First-principles data

We ran HSE06+D3(BJ) on Al$_{2}$ZrN$_{2}$ in #12 and found that its near-Fermi-level density of states (DOS, window half-width ≈ 0.4 eV) is 0.205 states/eV per atom.
We ran optB88-vdW on Sc3CoAl3Ge2 in P-62m and found that its volume per atom is 17.0 Å³/atom.